Calculations on the etch step (*Ge)(*GeH)GeF2 + HCl(g) → (*GeH)GeClF2 + *GeH (HCl breaking the Ge-Ge back bond; once the site has reacted with 1 HF) on Ge(110), with one H on each top Ge atom (1.36 nm² cell) with r²SCAN+rVV10 (remark: its k-points omit Γ, so the gap may be too wide) yield a calculated initial thin-slab band gap including surface states of 2.05 eV, a calculated band gap of the thin slab at the transition state, including surface states of 0.97 eV and a calculated band gap of the thin slab with adsorbed products, including surface states of 2.01 eV.

Calculations on the aqueous cleavage of the Si-O bond of Si(CH3)(OH)2-OSiH3 (a cluster model of a low-k organosilicate) by OH⁻ (2 further explicit waters, etchant at 1 mol/L, associative path) with B3LYP-D4/C-PCM (remark: this method missed its lab check) yield a Gibbs free energy increase at 25 °C between the two points that define the ωB97M-V barrier of 68.7 kJ mol⁻¹.

With PBEsol ΔSCF on r²SCAN+rVV10 geometries, we obtain for a surface Hf atom (bonded to 6 O; 0.9 Å below the adsorbate-free surface's top heavy atom) beside intact adsorbed hexafluorobutadiene on clean m-HfO2(001) (0.95 nm⁻² coverage) (remark: its lab check passed, but had no case like this; the surface is metastable, as it has a lower form; at best metastable, as a reacted form is lower; a bond of the surface opens; less sure for a transition metal in a compound) a Hf 4f7/2 relative binding energy (substrate line set to zero) of 0.04 eV.

With r²SCAN+rVV10 on rev-vdW-DF2 geometries, we obtain for an ordered monolayer of the amine C4H11N (R-NH2 → RNH2*, R = butyl) on bare CoSi2(111), ending in a Si-Co-Si trilayer (5.47 molecules/nm², 2 per cell) (remark: not checked against measurements) a Φ_bare of 5.34 eV.

Calculations on a bromine substitutional on antimony in tetragonal ordered Ga0.5Al0.5Sb (space group P-4m2, No. 115) (alloy with an ordered atomic arrangement) with HSE06 hybrid DFT (remark: a charge may not be stable) yield a zero-phonon energy for hole capture at a centre of charge +1 of 0.83 eV, a relaxation energy for hole capture in charge state +1 of 0.39 eV, an average vibrational quantum for hole capture by a center of charge +1 of 17 meV, a HR factor S, lower limit (h⁺ capture, charge state +1) of 23.1, a classical energy barrier for hole capture by multiphonon emission at charge +1 of 0.13 eV and a PL peak position for radiative hole capture by the +1 charge state of 0.44 eV.

With r2SCAN meta-GGA, we obtain for an O atom (bonded to 1 In, 1 Ga and 1 Zn; 3.00 Å from the defect) at an O vacancy (charge +2; the missing O was bonded to 1 Ga and 3 Zn; nearest metals Ga at 1.8 Å, Zn at 2.0 Å, Zn at 2.3 Å, Zn at 2.5 Å and Ga at 2.9 Å) in amorphous multicomponent oxide with In, Ga and Zn cations in a mole ratio of 1:1:4 (remark: not checked against measurements; a learned potential made the glass; without the cell's charged background, about 0.2 eV higher per unit of positive charge; with the core hole its sign may differ) a ΔEB(O 1s, initial state) with respect to the pristine-film O average of 0.17 eV and an O 1s BE shift (initial state only, same atom, defective minus pristine) of 0.77 eV.

With RPBE//r²SCAN+rVV10, we obtain for the ligand transfer F* + BCl3 → Cl* + BFCl2, which hands Cl to a top Zr atom (originally bonded to 5 F and 3 O; already with 1 Cl in place of as many F) on fluorinated monoclinic ZrO2(-111) surface at a F coverage of 18.0 nm⁻² (1.33 nm^2 surface supercell) (remark: not checked against measurements; the starting surface has a lower form; the surface is metastable, as it has a lower form) an adsorption energy of the unreacted molecule (negative = exothermic) of 0.31 eV and an energy of reaction from isolated reactants to desorbed products, with the surface in its most stable structure found of 0.23 eV.

With ωB97M-V/SMD//B3LYP-D4, we obtain for Ti–N bond scission by NH3(aq) in the Ti(OH)3-NHTi(OH)3 cluster model of an oxidized Ti nitride surface (1 M etchant, 3 more waters treated explicitly, bond from the metal to the incoming group forms first) (remark: this method missed its lab check; no saddle was found, so a constrained structure stands in for it; includes the metal's uptake of water; the metal may hold too few waters; forms with a further bridge, which can be much lower, were left out) a relative free energy of TS2 at 25 °C (Ti-N cleavage, separated reactants taken as zero) of -17.2 kJ mol⁻¹.

Calculations on solid La(C5HMe4)3 (C5HMe4 has SMILES Cc1c(C)c(C)[cH-]c1C) (molecular solid, R-3, 2 f.u. per primitive cell, assumed isostructural with the cerium analogue) with r²SCAN+rVV10//rev-vdW-DF2 (remark: the same calculation in rev-vdW-DF2 missed its lab check on differences between like compounds) yield a vibrationless sublimation energy Δ_subE at 0 K of 160.1 kJ mol⁻¹ and a heat of sublimation at 298 K of 156.1 kJ mol⁻¹.

Calculations on amorphous Ni36Al54C10 (melt-quenched) with DFT (PBEsol) (remark: some light atoms bonded to each other; not fully relaxed; a learned potential made the glass) yield an electronic DOS N(εF) per atom of 0.34 states/(eV atom).

Calculations on an O atom (bonded to 1 In and 2 Ga at 1.86 to 2.11 Å) in amorphous InGaO_x (In/Ga = 1/1) (pristine, quenched model 6) with r²SCAN with semicore states (remark: such values missed their lab check; a learned potential made the glass) yield a C_Q(¹⁷O) of 2.61 MHz.

Calculations on a single Al adatom on clean RuO2(110) with RPBE (remark: the same calculation in r2SCAN+rVV10 missed its lab check on barriers; the slab's magnetism may be an artefact) yield a lowest-barrier direction's hop activation energy of 0.479 eV and a surface migration energy by the hopping mechanism, second easiest direction of 1.523 eV.

With rev-vdW-DF2, we obtain for the reaction Rh(acac)* + H* → Rh* + Hacac* on Rh(100) (Hacac: acetylacetone (enol), acac: acetylacetonate) (remark: this method puts whole depositions too far uphill) a reaction energy for separately adsorbed reactants and products of 0.06 eV.

With HSE06 on r²SCAN geometries, we obtain for a Zn atom (bonded to 5 O; 3.23 Å from the defect) at an O vacancy (charge 0; the missing O was bonded to 2 In and 1 Zn; nearest metals In at 1.6 Å, Zn at 1.6 Å, In at 2.1 Å, Zn at 2.9 Å and Zn at 3.2 Å) in amorphous InZnO_x (In/Zn = 1/2) (remark: such values missed their lab check; a learned potential made the glass; the sign means little, as η is near 1) a C_Q(⁶⁷Zn) of 15.4 MHz.

Calculations on the reaction AlH2(Cp)* → AlH(Cp)* + H* on Al-terminated NiAl(100) with optB88-vdW//rev-vdW-DF2 (remark: the same calculation in rev-vdW-DF2 missed its lab check; an adsorbate's ring lies on the surface, and has nearly left its metal) yield an activation energy from the adsorbed reactant of 0.69 eV.

Calculations on an O atom (bonded to 3 In; 3.61 Å from the defect) at interstitial H (charge +1; as a hydroxyl; nearest metals Zn at 2.3 Å, In at 2.6 Å, In at 2.7 Å, In at 2.8 Å and In at 3.0 Å) in amorphous InZnO_x (In/Zn = 2/1) with HSE06 on r²SCAN geometries (remark: such values missed their lab check; a learned potential made the glass) yield a C_Q(¹⁷O) of 4.91 MHz.

Calculations on a hydroxyl's H at interstitial H (charge +1) in amorphous multicomponent oxide with In, Ga and Zn cations in a mole ratio of 1:2:1 with HSE06 on r²SCAN geometries (remark: such values missed their lab check, which had only other elements; a learned potential made the glass; some sites include a lasting rearrangement of the glass) yield a mean magnitude of the ²H quadrupolar coupling constant C_Q over 32 sites of 0.245 MHz, a ²H nuclear quadrupole coupling constant C_Q (absolute value, minimum over 32 sites) of 0.159 MHz, a largest absolute ²H quadrupole coupling constant C_Q among 32 sites of 0.311 MHz, a 1σ spread in the magnitude of C_Q(²H) across 32 sites of 0.042 MHz, a mean magnitude of the nuclear quadrupole coupling constant C_Q of ²H over the 8 sites whose O is bonded to 2 Ga of 0.246 MHz and an absolute ²H quadrupole coupling constant C_Q, averaged over the 5 sites where the attached O is coordinated by 1 Ga and 1 Zn of 0.242 MHz.

With transition-state theory on ωB97M-V//r²SCAN+rVV10, we obtain for the reaction Ga(C2H5)3(g) → Ga(C2H5)2* + C2H5* (dissociative adsorption; Ga(C2H5)2 goes to the P atom and C2H5 to the In atom) at two bonded surface atoms (bare In and bare P) on clean cation-polar (A) InP(111)-2×2 surface (periodic surface cell, 1.80 nm²) (remark: r2SCAN+rVV10 missed its lab check on barriers) a log10 of the surface reaction rate constant in s⁻¹, starting from the adsorbed state, at 400 °C of 10.6, a log10 of the surface reaction rate constant in s⁻¹, starting from the adsorbed state, at 550 °C of 10.9 and a log10 of the surface reaction rate constant in s⁻¹, starting from the adsorbed state, at 700 °C of 11.1.

With rev-vdW-DF2, we obtain for SiCl3N(C(CH3)(NCH3))(CH3) adsorbed on Ni/Si-terminated NiSi(010) (axes b < a < c) (remark: this method missed its lab check on binding energies; a lower, chelated state may have been missed) a free energy of adsorption with harmonic vibrational contributions at 200 °C and 10 Pa of -0.08 eV, a free energy of adsorption with harmonic vibrational contributions at 300 °C and 10 Pa of 0.25 eV and a free energy of adsorption with harmonic vibrational contributions at 400 °C and 10 Pa of 0.58 eV.

Calculations on an O atom (bonded to 2 Ga and 1 Zn; 3.08 Å from the defect) at an O vacancy with one H 2.1 Å away (charge -1; as H on metal; the missing O was bonded to 3 Ga; the metals nearest to the vacant site are Ga at 1.5 Å, Ga at 1.7 Å, Ga at 2.5 Å, Ga at 3.5 Å and Zn at 3.5 Å) in amorphous Ga-Zn oxide (Ga:Zn = 5:1) with HSE06 on r²SCAN geometries (remark: such values missed their lab check; a learned potential made the glass; metals trap two of the electrons) yield a C_Q(¹⁷O) of 5.20 MHz.

Calculations on a gold substitutional on gallium in beta-gallia (Ga site with O coordination number 6 and average bond distance 2.00 Å, supercell moment 0 μB for charge 0, 1 μB for charge -1) with HSE06 hybrid DFT yield a mass-weighted atomic displacement between the relaxed 0 and -1 charge states of 2.51 amu^½ Å and a maximum atomic displacement between charge states 0 and -1 of 0.22 angstrom.

With HSE06 hybrid DFT, we obtain for a tin substitutional on magnesium in cubic ordered Mg0.125Zn0.875Se (space group F-43m, No. 216) (ordered compound, μi set to the pure elements) (remark: not checked against measurements) a formation energy (EF = Eg/2) of 2.99 eV, a ground-state defect charge for EF − EV = Eg/2 of 2 e, a defect formation energy of the +2 charge state for EF at the valence band edge of 0.50 eV, a defect formation energy of the +1 charge state for EF at the valence band edge of 1.93 eV and a defect formation energy of the 0 charge state for EF at the valence band edge of 3.70 eV.

With ωB97M-V//PBE0-D3(BJ), we obtain for the gas-phase reaction MnCp(CO)2(CNMe) → MnCp(CO)(CNMe) + CO (CNMe: methyl isocyanide) (remark: this method missed its lab check; unsure, as CCSD(T) disagrees) a Gibbs free energy of reaction at 700 K and 1 bar of 38 kJ mol⁻¹.

Calculations on the aqueous conversion of [Bi(C2H4NO2)(OH)(H2O)4]⁺ (capped trigonal prismatic, singlet, ligand bound by 1 amine N and 1 carboxyl O) to [Bi(C2H4NO2)(OH)(H2O)2]⁺ (square pyramidal, singlet, ligand bound by 1 amine N and 1 carboxyl O) (balanced by liquid water; ligand, in any protonation state: glycinate) with ωB97M-V/SMD//B3LYP-D4 with 12 explicit outer waters and a learned potential's vibrations (remark: not checked against measurements; unsure by about 10 kJ/mol) yield a standard Gibbs free energy change at 25 °C of 1.0 kJ mol⁻¹.

Calculations on an ordered monolayer of the phosphonic acid C10H6F17O3P (R-PO(OH)2 → RPO3H* + ½ H2, R = 1H,1H,2H,2H-perfluorodecyl) on clean Ru(0001) (2.27 molecules/nm², 1 per cell) with r²SCAN+rVV10 on rev-vdW-DF2 geometries (remark: not checked against measurements) yield a monolayer formation energy per molecule from the uncoated substrate and the vapor (negative values favorable) of -2.62 eV and a Φ_bare of 5.16 eV.

With r2SCAN meta-GGA, we obtain for CdTe (space group F-43m) (in compression along [110], other stresses relaxed) a lowest phonon frequency at 8% compressive strain (small-supercell wavevectors, translational modes excluded, negative if imaginary) of 0.78 THz and a lowest phonon frequency at 10% compressive strain (small-supercell wavevectors, translational modes excluded, negative if imaginary) of 0.69 THz.

With r²SCAN on HSE06 geometries, we obtain for a bismuth–gold defect pair (Bi_{Si}–Au_{Si}) in elemental silicon (Si) (charge +1, spin 3/2, about C3v symmetry, nucleus: Si with 3 Si at 2.34 Å and 1 Bi at 2.62 Å, 4.41 Å from the atom with the most spin, mean of 3 alike) (remark: the ground state is unsure) a ∫(ρ↑ − ρ↓) dV over the atom's Voronoi cell of 0.059 electrons.

Calculations on the etch step *MoCl + *Cl → MoCl2(g) (the Mo is an adatom, and takes Cl from the terrace) on Mo(110) whose terrace holds 3.6 Cl atoms per nm² (1.12 nm^2 surface supercell) with transition-state theory on rev-vdW-DF2//r²SCAN+rVV10 (remark: not checked against measurements; a higher saddle may lie on the way; the products lie above the transition state) yield a log10 of the rate coefficient for barrier crossing in s⁻¹ at 25 °C of 8.1, a log10 of the rate coefficient for barrier crossing in s⁻¹ at 250 °C of 10.2 and a log10 of the rate coefficient for barrier crossing in s⁻¹ at 600 °C of 11.3.

With HSE06 + one-dimensional multiphonon theory, we obtain for a vacancy–iron defect pair (v_{N}–Fe_{Ga}) in gallium mononitride (GaN) (total spin moment of 4 μB in the +2 charge state and 5 μB in the +1 charge state) (remark: from an extrapolated curve; other routes probably dominate; such values missed their lab check badly, and real capture can be far faster) a direct multiphonon electron capture cross-section at 300 K, charge state +2 of 2.7e-18 cm², a direct multiphonon electron capture cross-section at 150 K, charge state +2 of 9.2e-20 cm², a direct multiphonon electron capture cross-section at 450 K, charge state +2 of 3.3e-17 cm², a direct multiphonon electron capture coefficient at 300 K for the defect in charge state +2 of 7.1e-11 cm³/s and an activation energy of the electron capture cross-section near 300 K, charge state +2 of 0.15 eV.

With r²SCAN+rVV10, we obtain for an O vacancy with 2 N in place of 2 O beside it near the interface of amorphous HfO2 on monolayer WS2 (at a depth of 1.1 Å in amorphous HfO2 from interface 1) (remark: one site in one model; the defect moves or rebonds away from this site; a lower structure may be missing; involves a charge at which two N have bonded as N2 or its anion; includes a wider rearrangement of the stack; not checked against measurements) a passivation reaction energy (negative if exothermic) exchanging atoms with N2 molecules and O2 molecules (Fermi level at mid-gap of monolayer WS2) of 8.20 eV.

Calculations on a platinum substitutional on titanium in tetragonal lead titanium oxide with HSE06 hybrid DFT (remark: spin-orbit coupling matters here, and is left out; less sure for a partly filled d or f shell; the host's gap is unsure) yield a donor level (+1/0) above Ev of 0.21 eV, a donor level (+1/0) below Ec of 2.91 eV, a transition level (0/−2) above Ev of 1.66 eV, a transition level (0/−2) below Ec of 1.46 eV, a transition level (−2/−4) above Ev of 2.15 eV and a transition level (−2/−4) below Ec of 0.96 eV.

With HSE06 hybrid DFT, we obtain for O on N's site next to a vacancy of N in β-Si3N4 (space group P63/m) (on the N site with 3 Si neighbours at a mean 1.73 Å and the N site with 3 Si neighbours at a mean 1.74 Å, net spin 0 μB at charge -2 and 1 μB at charge -3) (remark: such values missed their lab check) an emission FWHM at 0 K for hole capture in charge state -3 of 0.55 eV.